Simulation summary

With PBE, we obtain for a 2D sheet of InBi2SbTe6 (remark: doubtful) a conduction band minimum below the vacuum level of 4.7 eV.

Calculations on GeSi2N4 [Imma] with PBE (remark: doubtful: it includes the strain energy of another functional's geometry) yield a formation energy from the elements of -0.5 eV per atom.